At the detailed balance with unit sticking on RPBE//rev-vdW-DF2 level, AlCl₃* on Al/Ru-terminated RuAl(110) (remark: the same calculation in rev-vdW-DF2 missed its lab check on binding energies) shows a lg(k$_{des}$/s⁻¹) at T = 200 °C of 4.2, a lg(k$_{des}$/s⁻¹) at T = 300 °C of 6.3 and a lg(k$_{des}$/s⁻¹) at T = 400 °C of 7.7.
According to detailed balance with unit sticking on r2SCAN+rVV10//rev-vdW-DF2, the Zn(C$_2$H$_5$)$_2$/Pt(111) adsorption system (remark: the same calculation in rev-vdW-DF2 missed its lab check on binding energies; some starts fell apart, so it may be short-lived) has a lg(k$_{des}$/s⁻¹) at T = 200 °C of -3.7, a lg(k$_{des}$/s⁻¹) at T = 300 °C of -0.3 and a lg(k$_{des}$/s⁻¹) at T = 400 °C of 2.1.
At the detailed balance with unit sticking on r2SCAN+rVV10//rev-vdW-DF2 level, cyclic C(CH$_2$CH$_3$)CH$_2$CH$_2$CH$_2$CH adsorbed on the Ir(100) surface (remark: the same calculation in rev-vdW-DF2 missed its lab check on binding energies) shows a lg(k$_{des}$/s⁻¹) at T = 200 °C of -5.0, a lg(k$_{des}$/s⁻¹) at T = 300 °C of -0.9 and a lg(k$_{des}$/s⁻¹) at T = 400 °C of 1.9.
At the detailed balance with unit sticking on rev-vdW-DF2 level, AlCpCl2 adsorbed on Al-terminated Ni2Al3(10-11) (remark: this method missed its lab check on binding energies) shows a lg(k$_{des}$/s⁻¹) at T = 200 °C of -8.9, a lg(k$_{des}$/s⁻¹) at T = 300 °C of -4.5 and a lg(k$_{des}$/s⁻¹) at T = 400 °C of -1.5.
At the detailed balance with unit sticking on r2SCAN+rVV10//rev-vdW-DF2 level, the CHCCHCHCCH/Rh(100) adsorption system (remark: the same calculation in rev-vdW-DF2 missed its lab check on binding energies) shows a lg(k$_{des}$/s⁻¹) at T = 200 °C of -57.6, a lg(k$_{des}$/s⁻¹) at T = 300 °C of -43.9 and a lg(k$_{des}$/s⁻¹) at T = 400 °C of -34.3.
At the detailed balance with unit sticking on rev-vdW-DF2 level, SiH$_3$N(C(CH$_3$)(NCH$_3$))(CH$_3$) adsorbed on the mixed Co/Si-terminated CoSi$_2$(110) surface (remark: this method missed its lab check on binding energies; some starts fell apart, so it may be short-lived) shows a lg(k$_{des}$/s⁻¹) at T = 200 °C of 9.7, a lg(k$_{des}$/s⁻¹) at T = 300 °C of 11.4 and a lg(k$_{des}$/s⁻¹) at T = 400 °C of 12.6.
According to detailed balance with unit sticking on RPBE//rev-vdW-DF2, AlCl2I adsorbed on Al/Cu-terminated θ-CuAl2(101) (remark: the same calculation in rev-vdW-DF2 missed its lab check on binding energies) has a lg(k$_{des}$/s⁻¹) at T = 200 °C of 8.7, a lg(k$_{des}$/s⁻¹) at T = 300 °C of 10.1 and a lg(k$_{des}$/s⁻¹) at T = 400 °C of 11.0.